{"formula": "Co4Zn(1 0 0) surface", "sg": "I4/m", "case": "8.3 Å thick", "xc": "r²SCAN", "mean distance to the closest neighbouring atom [Å]": 2.414, "slab thickness between the outermost nuclei [Å]": 7.577, "closest atom–atom distance [Å]": 2.350}
{"formula": "MgPbSe2(1 0 0) surface", "sg": "C2/m", "case": "10.1 Å thick", "xc": "HSE06", "mean distance to the closest neighbouring atom [Å]": 2.729, "slab thickness between the outermost nuclei [Å]": 8.207, "closest atom–atom distance [Å]": 2.536}
{"formula": "WN2(11-20) surface", "sg": "P6422", "case": "9.7 Å thick", "xc": "r²SCAN", "mean distance to the closest neighbouring atom [Å]": 1.791, "slab thickness between the outermost nuclei [Å]": 8.684, "closest atom–atom distance [Å]": 1.722}
{"formula": "CsPtF6", "case": "(11-20)-cut slab, ~8 Å thick, indexed on the ordered crystal's axes, outermost F replaced by Cl", "xc": "PBEsol", "mean distance to the closest neighbouring atom [Å]": 2.140, "z_max − z_min of the atomic positions [Å]": 7.909, "nearest-neighbor distance between a substituted site and the rest of the film [Å]": 2.241}
{"formula": "YCuP", "case": "(11-20)-cut slab, ~8 Å thick, indexed on the ordered crystal's axes, outermost Cu replaced by Au", "xc": "PBEsol", "mean distance to the closest neighbouring atom [Å]": 2.471, "z_max − z_min of the atomic positions [Å]": 6.584, "nearest-neighbor distance between a substituted site and the rest of the film [Å]": 2.455}
{"formula": "ferberite (FeWO4)", "case": "(0 0 1) surface plane, 9.8 Å thick", "xc": "r²SCAN", "mean distance to the closest neighbouring atom [Å]": 1.842, "slab thickness between the outermost nuclei [Å]": 10.05, "closest atom–atom distance [Å]": 1.714}
{"formula": "Ag3Ga2(0001) surface", "sg": "R-3", "case": "10.7 Å thick", "xc": "r²SCAN", "mean distance to the closest neighbouring atom [Å]": 2.638, "slab thickness between the outermost nuclei [Å]": 8.737, "closest atom–atom distance [Å]": 2.502}
{"formula": "Mg2AuSn(1 1 0) surface", "sg": "P4/mmm", "case": "6.9 Å thick", "xc": "r²SCAN", "mean distance to the closest neighbouring atom [Å]": 2.896, "slab thickness between the outermost nuclei [Å]": 5.056, "closest atom–atom distance [Å]": 2.741}
{"formula": "MgPt5Ag2(1 0 0) surface", "sg": "I4/mmm", "case": "3.9 Å thick", "xc": "r²SCAN", "mean distance to the closest neighbouring atom [Å]": 2.682, "slab thickness between the outermost nuclei [Å]": 2.726, "closest atom–atom distance [Å]": 2.640}
{"formula": "HfTiMoNi", "case": "(110)-cut slab, thickness ~9 Å, Fe replacing the outermost Ni atoms", "xc": "PBEsol", "mean distance to the closest neighbouring atom [Å]": 2.578, "z_max − z_min of the atomic positions [Å]": 6.746, "nearest-neighbor distance between a substituted site and the rest of the film [Å]": 2.454}
{"formula": "Sn5GeSe6(0 1 0) surface", "sg": "C2/m", "case": "6.2 Å thick", "xc": "r²SCAN", "mean distance to the closest neighbouring atom [Å]": 2.865, "slab thickness between the outermost nuclei [Å]": 4.023, "closest atom–atom distance [Å]": 2.801}
{"formula": "Nb4NiInC2(11-20) surface", "sg": "P-6m2", "case": "4.7 Å thick", "xc": "r²SCAN", "mean distance to the closest neighbouring atom [Å]": 2.262, "slab thickness between the outermost nuclei [Å]": 3.406, "closest atom–atom distance [Å]": 2.085}
{"formula": "V2AlN(11-20) surface", "sg": "R-3m", "case": "7.1 Å thick", "xc": "r²SCAN", "mean distance to the closest neighbouring atom [Å]": 2.121, "slab thickness between the outermost nuclei [Å]": 6.037, "closest atom–atom distance [Å]": 1.853}
{"formula": "RhPd", "case": "(11-20)-cut slab, thickness ~10 Å, Pt replacing the outermost Pd atoms", "xc": "PBEsol", "mean distance to the closest neighbouring atom [Å]": 2.603, "z_max − z_min of the atomic positions [Å]": 7.998, "nearest-neighbor distance between a substituted site and the rest of the film [Å]": 2.600}
{"formula": "SrCu2SiS4", "sg": "I-42m", "case": "(100) surface, 6.1 Å film", "xc": "HSE06", "mean distance to the closest neighbouring atom [Å]": 2.293, "slab thickness between the outermost nuclei [Å]": 5.670, "closest atom–atom distance [Å]": 2.118}
{"formula": "SnSeTe(1 1 0) surface", "sg": "C2/m", "case": "7.6 Å thick", "xc": "PBEsol", "mean distance to the closest neighbouring atom [Å]": 2.706, "slab thickness between the outermost nuclei [Å]": 6.387, "closest atom–atom distance [Å]": 2.631}
{"formula": "NaLiZnTe2", "sg": "P3m1", "case": "(11-20) surface, 11.0 Å film", "xc": "HSE06", "mean distance to the closest neighbouring atom [Å]": 2.736, "slab thickness between the outermost nuclei [Å]": 9.534, "closest atom–atom distance [Å]": 2.552}
{"formula": "RuTlF6(11-20) surface", "sg": "R-3m", "case": "15.5 Å thick", "xc": "HSE06", "mean distance to the closest neighbouring atom [Å]": 1.993, "slab thickness between the outermost nuclei [Å]": 14.44, "closest atom–atom distance [Å]": 1.837}
{"formula": "V8Au(1 0 1) surface", "sg": "I4/mmm", "case": "11.6 Å thick", "xc": "r²SCAN", "mean distance to the closest neighbouring atom [Å]": 2.460, "slab thickness between the outermost nuclei [Å]": 10.16, "closest atom–atom distance [Å]": 2.259}
{"formula": "RhIn2(1 1 1) surface", "sg": "Fm-3m", "case": "10.9 Å thick", "xc": "r²SCAN", "mean distance to the closest neighbouring atom [Å]": 2.712, "slab thickness between the outermost nuclei [Å]": 8.874, "closest atom–atom distance [Å]": 2.707}
{"formula": "alpha-YSF(1 0 0) surface", "sg": "P4/nmm", "case": "3.7 Å thick", "xc": "HSE06", "mean distance to the closest neighbouring atom [Å]": 2.451, "slab thickness between the outermost nuclei [Å]": 2.994, "closest atom–atom distance [Å]": 2.356}
{"formula": "InAl3P2As2(0 1 0) surface", "sg": "Cm", "case": "10.0 Å thick", "xc": "HSE06", "mean distance to the closest neighbouring atom [Å]": 2.391, "slab thickness between the outermost nuclei [Å]": 8.523, "closest atom–atom distance [Å]": 2.311}
{"formula": "CdSnO3", "sg": "P21/m", "case": "(010) surface, 8.1 Å film", "xc": "HSE06", "mean distance to the closest neighbouring atom [Å]": 2.002, "slab thickness between the outermost nuclei [Å]": 7.176, "closest atom–atom distance [Å]": 1.919}
{"formula": "LaAgCu(1 0 0) surface", "sg": "C2/m", "case": "8.1 Å thick", "xc": "r²SCAN", "mean distance to the closest neighbouring atom [Å]": 2.659, "slab thickness between the outermost nuclei [Å]": 7.060, "closest atom–atom distance [Å]": 2.450}
{"formula": "Na2SrCoO4(1 0 0) surface", "sg": "I-4", "case": "11.4 Å thick", "xc": "r²SCAN", "mean distance to the closest neighbouring atom [Å]": 1.986, "slab thickness between the outermost nuclei [Å]": 10.32, "closest atom–atom distance [Å]": 1.703}
{"formula": "Nb2Sn3S10", "sg": "C2/m", "case": "sheet, 2 layers", "xc": "r²SCAN+D3(BJ)", "mean distance to the closest neighbouring atom [Å]": 2.468, "z_max − z_min of the atomic positions [Å]": 8.989, "average interlayer distance d [Å]": 5.822}
{"formula": "Mg2In5Bi(1 0 0) surface", "sg": "Pbam", "case": "10.2 Å thick", "xc": "PBEsol", "mean distance to the closest neighbouring atom [Å]": 3.041, "slab thickness between the outermost nuclei [Å]": 8.682, "closest atom–atom distance [Å]": 2.957}
{"formula": "CaCoF4(0 0 1) surface", "sg": "I41/a", "case": "8.2 Å thick", "xc": "HSE06", "mean distance to the closest neighbouring atom [Å]": 1.991, "slab thickness between the outermost nuclei [Å]": 7.411, "closest atom–atom distance [Å]": 1.918}
{"formula": "In4GaAsSb4(1 0 0) surface", "sg": "Imm2", "case": "9.0 Å thick", "xc": "r²SCAN", "mean distance to the closest neighbouring atom [Å]": 2.720, "slab thickness between the outermost nuclei [Å]": 7.711, "closest atom–atom distance [Å]": 2.611}
{"formula": "TiRu2Ni3Al4(1 1 0) surface", "sg": "P4mm", "case": "8.4 Å thick", "xc": "r²SCAN", "mean distance to the closest neighbouring atom [Å]": 2.470, "slab thickness between the outermost nuclei [Å]": 6.640, "closest atom–atom distance [Å]": 2.360}
{"formula": "GdIr2Si2", "sg": "I4/mmm", "case": "(100) surface, 8.1 Å film", "xc": "PBEsol", "remark": "not the ground state", "mean distance to the closest neighbouring atom [Å]": 2.491, "slab thickness between the outermost nuclei [Å]": 6.365, "closest atom–atom distance [Å]": 2.335}
{"formula": "Li2TaO3(0 1 0) surface", "sg": "C2/m", "case": "8.8 Å thick", "xc": "HSE06", "mean distance to the closest neighbouring atom [Å]": 1.935, "slab thickness between the outermost nuclei [Å]": 7.474, "closest atom–atom distance [Å]": 1.876}